Computed values

Within r²SCAN, the (02-21) surface of Sr3CaRhO6 (space group R-3c) (ending in O (out of SrCaO2) over Sr, from the bulk band edges) is found to have a valence band maximum below the vacuum level of 3.21 eV. Within HSE, a sodium atom occupying a zinc lattice site paired with a nitrogen atom occupying an oxygen lattice site (NaZn–NO) in wurtzite zinc oxide is found to have a (−/2+) defect level above the top of the valence band of 1.02 eV and a (−/2+) defect level below the bottom of the conduction band of 1.52 eV. A nitrogen atom occupying an oxygen lattice site (NO) in potassium triniobate (space group #63) (Wyckoff 4c, x = 0, y = 0.28, z = 0.25, in the chemical potential limit that most favors the defect) was studied in r²SCAN with HSE06 band edges, where its E_form (E_F at midgap) equals 2.58 eV. Within r²SCAN, the (011) surface of Ba2MoO5 (space group P1) (ending in O (out of BaO) over O, MoO, Ba (out of BaO) and O, from the bulk band edges) is found to have a valence band maximum below the vacuum level of 5.21 eV. The (010) surface of MgV4O10·4H2O (space group P-1) (ending in O over O and H) was studied in r²SCAN+U, where its surface energy equals 0.35 J/m². a (010)-oriented ScFeB₄ surface (space group #55) (outermost layer B, subsurface B and Sc) was studied in r²SCAN, where its surface energy equals 3.44 J/m². Within r²SCAN with HSE06 band edges, an oxygen vacancy (VO) in Pb₃ZrTi₂O₉ (space group #8) (at (0.12, 0, 0.66), Wyckoff 2a) (remark: further charges may be stable) is found to have a ZPL (h⁺ capture at q = 0) of 2.67 eV, a d_FC (hole capture, initial charge state 0) of 0.80 eV, an average vibrational quantum for hole capture by a center of charge 0 of 41 meV, a lower-bound Huang-Rhys factor for capture of a hole by the defect with charge 0 of 19.6, a classical barrier for nonradiative hole capture in charge state 0 of 1.10 eV and a luminescence peak if a centre of charge 0 captures a hole radiatively of 1.87 eV. A tin atom occupying an arsenic lattice site (SnAs) in InAsSe₃ (space group #36) (growth conditions giving the lowest defect formation energy) was studied in r²SCAN+rVV10 with HSE06 band edges (remark: further charges may be stable), where its E_form (E_F at midgap) equals 0.32 eV. The random-alloy phase of ZrSi₀.₉Ge₀.₁O₄ (space group #88) was studied in r²SCAN, where its ΔE_f equals -3.30 eV per atom. Within r²SCAN, a tantalum atom occupying a zirconium lattice site paired with a carbon atom occupying an oxygen lattice site (TaZr–CO) in monoclinic zirconium dioxide (space group #14) is found to have a metastable (−/0) defect level above the top of the valence band of 1.91 eV. An arsenic atom occupying a sulfur lattice site (AsS) in barium trisulfide (space group #113) (Wyckoff site 2c, atomic coordinates 0, 0.5, 0.21) was studied in r²SCAN+rVV10 with HSE06 band edges, where its 300 K emission peak width (FWHM) for capture of a VBM hole by the -1 charge state equals 0.35 eV. Within HSE, the random-alloy phase of Ga₀.₅Fe₁.₅O₃ (space group #167) is found to have a calculated band gap E_g of 3.43 eV. Within HSE, a silicon vacancy paired with an arsenic atom occupying a silicon lattice site (VSi–AsSi) in 4H-silicon carbide (remark: As_Si–v_Si(+1) can rearrange into a lower defect; As_Si–v_Si can rearrange into a lower defect; another spin is within 0.1 eV) is found to have a net spin moment at charge +1 of 0 Bohr magnetons. Within HSE, a magnesium atom occupying an indium lattice site (MgIn) in In₂AlSb₃ (space group #119) is found to have a (−/0) defect level above the top of the valence band of 0.02 eV and a (−/0) defect level below the bottom of the conduction band of 0.91 eV. Within r²SCAN+rVV10, BiSnSe (space group #160) is found to have a first-neighbor distance r(Sn–Se) of 2.81 angstrom and a closest Bi–Bi contact distance of 3.01 angstrom. Within r²SCAN+rVV10, a (103)-oriented Sr₇Bi₃O₂ surface (space group #139) (outermost layer a half-occupied layer of Bi, subsurface Sr) is found to have an outward displacement of the outermost Bi atoms relative to the slab centre of -0.19 angstrom. Within r²SCAN+U, the (110) surface of Li2FeSiO4 (space group Pmn21) (ending in Fe over O) is found to have a surface energy of 0.75 J/m². Within r²SCAN, a neutral oxygen vacancy (VO) in Sr₃Sc(BO₃)₃ (space group #148) (18f (0.03, 0.88, 0.14), under oxygen-rich growth conditions) is found to have a formation energy without structural relaxation of 6.74 eV and a change in net magnetic moment of 0.0 Bohr magnetons. Within r²SCAN+rVV10, a (100)-oriented K₃BS₃ surface (space group #14) (outermost layer K, subsurface S, from the bulk band edges) is found to have an electron affinity of 0.90 eV. Within DD-RSH-CAM, a hydrogen interstitial (Hᵢ) in spinel magnesium scandium selenide (space group #227) is found to have a (−/+) defect level above the top of the valence band of 1.92 eV and a (−/+) defect level below the bottom of the conduction band of 0.56 eV. Within r²SCAN with HSE06 band edges, a phosphorus atom occupying a silicon lattice site (PSi) in akimotoite (magnesium metasilicate) (growth conditions giving the lowest defect formation energy) is found to have a formation energy at the VBM for charge state +1 of -2.34 eV, a formation energy at the VBM for charge state 0 of 3.92 eV and a formation energy at the VBM for charge state -1 of 9.65 eV. Within r²SCAN, a (01-1)-oriented calcium metagermanate wollastonite surface (outermost layer O, subsurface O and O) is found to have a calculated band gap at the surface of 2.47 eV. Within r²SCAN, the (010) surface of Ti2NbSi6 (space group C222) (ending in Nb over 2 Si and, on the other side, ending in 2 Si over Si) is found to have a surface energy averaged over both terminations of 2.16 J/m² and an average tensile surface stress (τ_11 + τ_22)/2 of 0.7 N/m. A sulfur atom occupying a phosphorus lattice site paired with an oxygen atom occupying a phosphorus lattice site (SP–OP) in zinc-blende indium phosphide (space group #216) was studied in HSE, where its binding energy (positive if bound) for (O_P-S_P)²⁺ formed from O_P⁺ + S_P⁺ equals -0.16 eV.